Q: What does optB88-vdW//rev-vdW-DF2 give for the surface dissociation step CHCCHCCH* + * → CHCCHCC* + H* on Al/Co-terminated CoAl(110) (remark: the same calculation in rev-vdW-DF2 missed its lab check)?
A: The transition-state energy relative to the adsorbed reactant is 0.87 eV.

Q: What does rev-vdW-DF2 give for the reaction CH3CHCH2* → CH3CHCH* + H* on N-terminated ε-TaN(10-11) (remark: this method missed its lab check)?
A: The transition-state energy relative to the adsorbed reactant is 0.78 eV and the transition-state energy referenced to the vapour-phase reactant is -1.31 eV.

Task: estimate the optB88-vdW//rev-vdW-DF2 result for the reaction Al(EtCp)(CH3)2* → Al(EtCp)(CH3)* + CH3* on Al-terminated RuAl(100) (remark: the same calculation in rev-vdW-DF2 missed its lab check).
Answer: transition-state energy relative to the adsorbed reactant 0.92 eV and transition-state energy referenced to the vapour-phase reactant -0.91 eV

Task: estimate the r2SCAN+rVV10//rev-vdW-DF2 result for BH* → B* + H* on Cl-precovered Mo(110) (8.9 Cl/nm²) (1.12 nm² cell) (remark: the same calculation in rev-vdW-DF2 missed its lab check on clean surfaces' barriers; the barrier may be too high, as the path starts above the reactants' lowest state; the layer rearranges into a higher form than its reference, and a lower one may exist).
Answer: transition-state energy relative to the adsorbed reactant 1.02 eV and transition-state destabilization relative to the clean surface, both energies referenced to the gas (positive = less stable) 1.31 eV

Q: What does r2SCAN+rVV10//rev-vdW-DF2 give for the reaction SiHCH2CHCH2* → CH2CHCH2* + SiH* on Co/Si-terminated CoSi(100) (remark: the same calculation in rev-vdW-DF2 missed its lab check; the slab's lower magnetic state isn't used)?
A: The transition-state energy relative to the adsorbed reactant is 1.00 eV.

Q: What does optB88-vdW//rev-vdW-DF2 give for the reaction Ir(hfac)(CO)2* → Ir(hfac)(CO)* + CO* on Ir(211) (hfac: hexafluoroacetylacetonate) (remark: the same calculation in rev-vdW-DF2 missed its lab check)?
A: The transition-state energy relative to the adsorbed reactant is 0.01 eV and the transition-state energy referenced to the vapour-phase reactant is -4.11 eV.

Task: estimate the optB88-vdW//rev-vdW-DF2 result for the reaction AlH2(CH3)* → AlH(CH3)* + H* on Al-terminated θ-CuAl2(001) (remark: the same calculation in rev-vdW-DF2 missed its lab check).
Answer: transition-state energy relative to the adsorbed reactant 0.34 eV and transition-state energy referenced to the vapour-phase reactant -1.55 eV

Q: What does r2SCAN+rVV10//rev-vdW-DF2 give for conversion of the ring species cyclo[CCCH2CHCHCHCH2CH]* to cyclo[CCCH2CHCHCCH2CH]* with release of H* onto Rh(111) (remark: the same calculation in rev-vdW-DF2 missed its lab check; the slab's lower magnetic state isn't used)?
A: The transition-state energy relative to the adsorbed reactant is 0.59 eV.

Q: What does optB88-vdW//rev-vdW-DF2 give for C2H5(a) → CH3(a) + CH2(a), NiAl(110), Al/Ni termination (remark: the same calculation in rev-vdW-DF2 missed its lab check)?
A: The transition-state energy relative to the adsorbed reactant is 1.53 eV.

Task: estimate the optB88-vdW//rev-vdW-DF2 result for the reaction CH3C(CH2)NH* → CH3C(CH2)N* + H* on Ni/Si-terminated NiSi(111) (remark: the same calculation in rev-vdW-DF2 missed its lab check).
Answer: transition-state energy relative to the adsorbed reactant 1.47 eV

Q: What does rev-vdW-DF2 give for the reaction AlH(N(CH3)3)* → AlH* + N(CH3)3* on Al/Rh-terminated RhAl(110) (remark: this method missed its lab check; further bonds break past the saddle)?
A: The transition-state energy relative to the adsorbed reactant is 1.18 eV.

Q: What does RPBE//rev-vdW-DF2 give for the dissociation of adsorbed CH3NH to adsorbed CH3 and NH on Sc/Si-terminated ScSi(010) (c < a < b setting)?
A: The transition-state energy relative to the adsorbed reactant is 1.94 eV.

Task: estimate the RPBE//rev-vdW-DF2 result for the CHOH* → HCO* + H* step on the Si-terminated IrSi(011) slab (axes b < a < c).
Answer: transition-state energy relative to the adsorbed reactant 0.72 eV

Q: What does optB88-vdW//rev-vdW-DF2 give for bond scission in adsorbed SiCl2I yielding SiCl2* + I* on the Si/Ti-terminated (131) plane of the C54 polymorph of TiSi2 (Miller indices for a < b < c) (remark: the same calculation in rev-vdW-DF2 missed its lab check)?
A: The transition-state energy relative to the adsorbed reactant is 0.47 eV.

Task: estimate the rev-vdW-DF2 result for the reaction NbH3Cp2* → NbH3(Cp)* + (Cp)* on Si-terminated NbSi2(10-12) (remark: this method missed its lab check).
Answer: transition-state energy relative to the adsorbed reactant 0.37 eV and transition-state energy referenced to the vapour-phase reactant -1.13 eV

Q: What does rev-vdW-DF2 give for Ta(CH3CH(CH2)CH3)Br4* dissociation to TaBr4* and CH3CH(CH2)CH3* on Al-terminated Al3Ta(110) (remark: this method missed its lab check; the barrier may be too low, as DFT didn't follow the whole path)?
A: The transition-state energy relative to the adsorbed reactant is 0.13 eV.